DFT results

At the MS-PBEl level, a neutral copper interstitial in HfZrO₄ (HZO) (space group No. 109) (24-atom cell, μ_i = μ_i(pure element)) (remark: doubtful: it includes the strain energy of another functional's geometry) shows an energy of formation of 5.78 eV.

According to OFR2, a neutral hafnium-on-tin antisite in intermetallic HfZrSn (space group No. 62) (24-atom cell, μ_i = μ_i(pure element)) (remark: doubtful: it includes the strain energy of another functional's geometry) has an energy of formation of 1.65 eV.

According to PBEsol, a neutral copper-on-palladium antisite (next to 2 Cu, 3 In and 7 Pd) in intermetallic Pd₄CuIn (space group No. 12) (36-atom cell, μ_i = μ_i(pure element)) has an energy of formation of 0.23 eV.

At the HSE06 level, a neutral tellurium-on-selenium antisite (site 3 of 3) in Mg₂Zn₄Se₃Te₃ (space group No. 8) (36-atom cell, μ_i = μ_i(pure element)) shows an energy of formation of 0.55 eV.

According to PBEsol, a neutral Zn vacancy (site 1 of 3) in ZrPt6Zn5 (space group C2/m) (36-atom cell, from the pure elements) (remark: doubtful) has an energy of formation of 1.43 eV.

At the r²SCAN level, a neutral rhodium monovacancy in half-Heusler HfRhAs (24-atom cell, μ_i = μ_i(pure element)) shows an energy of formation of 2.62 eV.

At the PBEsol level, a neutral rubidium-on-calcium antisite in Rb₂CaCl₂I₂ (space group No. 139) (35-atom cell, μ_i = μ_i(pure element)) shows an energy of formation of 4.27 eV.

According to PBEsol, a neutral Ru vacancy (next to 6 Hf and 2 Nb) in Hf5NbRu6 (space group Immm) (24-atom cell, from the pure elements) has an energy of formation of 1.85 eV.

At the PET-MAD-S 1.6 (machine-learned potential) level, a neutral indium interstitial in In₈P₄As₃Sb (space group No. 156) (48-atom cell, μ_i = μ_i(pure element)) shows an energy of formation of 1.64 eV.

At the PET-OMat-S (machine-learned potential) level, a neutral palladium monovacancy in palladium thallium hydride Pd₃TlH (space group No. 221) (40-atom cell, μ_i = μ_i(pure element)) shows an energy of formation of 0.77 eV.

At the PET-OMat-S (machine-learned potential) level, a neutral Hf-on-Ni antisite in HfZrNi4 (space group F-43m) (24-atom cell, from the pure elements) shows an energy of formation of 1.22 eV.

According to WC, a neutral germanium monovacancy (site 5 of 7) in Ge₇Si₅ (space group No. 6) (in the germanium-rich limit, using a cell of 24 atoms) (remark: doubtful: it includes the strain energy of another functional's geometry) has an energy of formation of 2.56 eV.

According to HSE06+D3(BJ), a neutral O vacancy (site 4 of 8) in Mg3Sn5O8 (space group Pm) (32-atom cell, from the pure elements) (remark: doubtful: it includes the strain energy of another functional's geometry) has an energy of formation of 4.36 eV.

At the r²SCAN level, a neutral iron monovacancy (next to 4 Ni, 4 Pd and 4 Pt) in intermetallic Fe₂Pt₂PdNi₃ (space group No. 99) (32-atom cell, μ_i = μ_i(pure element)) (remark: doubtful: it includes the strain energy of another functional's geometry) shows an energy of formation of 1.31 eV.

At the HSE06 level, a neutral oxygen monovacancy (next to 1 B and 1 P) in stillwellite-type strontium borophosphate (24-atom cell, μ_i = μ_i(pure element)) shows an energy of formation of 5.07 eV.

According to PBEsol, a neutral Mn vacancy (next to 4 Ir and 4 Mn) in Mn2IrAl (space group F-43m) (32-atom cell, from the pure elements) (remark: doubtful: the cells may be in different spin or electronic states, so their differences needn't come from the stated change) has an energy of formation of 3.34 eV.